When HfPtO₄ (space group Cmmm) (relaxed from Cmmm) is calculated with rev-vdW-DF2 (remark: doubtful), the electron effective mass is 0.40 m_e.

We ran LDA on C₂₀H₁₇N₃O₃ (space group P1) (at 1 GPa) (remark: doubtful) and found that its electron effective mass is 4.16 m_e.

Measurements on P (black phosphorus, Cmce) find an electron mass of 0.362 m_e (single crystal, cyclotron mass, field perpendicular to ab plane, 1.3-3.2 meV, cyclotron resonance). We ran MN12-SX on P (space group R3̄m) and found that its electron effective mass is 0.45 m_e.

We ran r²SCAN on GaInCr₂O₈ (space group P3̄m1) (remark: doubtful) and found that its electron effective mass is 1.62 m_e.

When C₄H₆N₂S₂Sn (space group Pmmn) (at 3 GPa) is calculated with HSE06+D3, the electron effective mass is 0.85 m_e.

When Y₂S₂Se (space group Immm) is calculated with TASK, the electron effective mass is 0.51 m_e.

We ran HSE12s on RbHgTlCl6 (space group P312) and found that its electron effective mass is 0.79 m_e.

When C56H62Sn2 (space group P-1) is calculated with rVV10 (remark: doubtful), the electron effective mass is 1.37 m_e.

We ran r2SCAN+D3(BJ) on W₂MoS₄Te₂ (space group Cm) and found that its electron effective mass is 0.66 m_e.

We ran WC on double perovskite Ba₂YNbO₆ (under uniaxial strain of +1% in the [111] direction) (remark: doubtful) and found that its electron effective mass is 0.67 m_e.

When AlNF (space group C2/m) (with the lattice vectors of InNF) is calculated with rVV10 (remark: doubtful), the electron effective mass is 0.67 m_e.

We ran r²SCAN on CoRh₃P₄S₄ (space group R3) and found that its electron effective mass is 0.65 m_e.

When GeSe₂ (space group P3₁21) is calculated with r²SCAN (remark: doubtful), the electron effective mass is 0.48 m_e.

When C₉H₈BrNO₂ (space group P1̄) (at 6 GPa) is calculated with r2SCAN+D4 (remark: doubtful), the electron effective mass is 3.65 m_e.

We ran PBEsol on CaSnC₂O₆ (space group R3̄) ((0001)-plane biaxial strain: +3%) (remark: doubtful) and found that its electron effective mass is 1.17 m_e.

When W₃S₂Se₂Te₂ (space group P3m1) (at 0.5 GPa) is calculated with r2SCAN+D3(BJ), the electron effective mass is 0.60 m_e.

We ran rVV10 on C16H8N2 (space group P-1) (at 1 GPa) and found that its electron effective mass is 1.91 m_e.

We ran PBEsol on MgZnSi₂P₄O₁₆ (space group C2/m) and found that its electron effective mass is 0.48 m_e.

When Zr₂SnS₂Se₄ (space group P3m1) is calculated with mBEEF, the electron effective mass is 0.53 m_e.

When Al₄AsSb₃ (space group Pc) is calculated with mBJ, the electron effective mass is 0.17 m_e.

We ran PBEsol on Y₂TeO₆ (space group I4̄2m) and found that its electron effective mass is 0.64 m_e.

We ran BLYP on Ba₂SbTaO₆ (space group C2/m) (remark: doubtful) and found that its electron effective mass is 0.48 m_e.

When Tl4WO5 (space group I4) is calculated with PBEsol (remark: doubtful), the electron effective mass is 0.32 m_e.

We ran PBEsol on Rb3CoH6 (space group Fm-3m) and found that its electron effective mass is 0.69 m_e.

When HfZr₃S₃Se₅ (space group Cm) is calculated with rev-vdW-DF2 (remark: doubtful), the electron effective mass is 0.49 m_e.

When Ag2Zn2AlGaSe6 (space group P1) is calculated with PBEsol (remark: doubtful: the gap is so narrow that the bands may be inverted), the electron effective mass is 0.07 m_e.

We ran r2SCAN+rVV10 on TiNBr (space group R3̄m) ((0001)-plane biaxial strain: +1.5%) and found that its electron effective mass is 1.33 m_e.

When PbMnCdF₆ (space group P312) is calculated with PBEsol+U, the electron effective mass is 0.62 m_e.

When Be3Zn3SeTe5 (space group P3m1) is calculated with PBEsol, the electron effective mass is 0.18 m_e.

We ran vdW-DF2 on scheelite-type SrMoO4 (space group I41/a) (at 4 GPa) and found that its electron effective mass is 2.53 m_e.

We ran HLE16 on SrIn₂CdCl₆ (space group R3) and found that its electron effective mass is 1.25 m_e.

We ran HSE06 on AlBN₂ (space group R3m) (with the lattice vectors of GaBN₂) and found that its electron effective mass is 0.41 m_e.